DFT results

With hybrid DFT (HSE06), we obtain for substitutional Pt in diamond-cubic germanium (electrically neutral) (remark: rough, as its electronic state depends on the k-points) a Pt-Ge bond length (4 nearest Ge atoms) of 2.40 angstrom.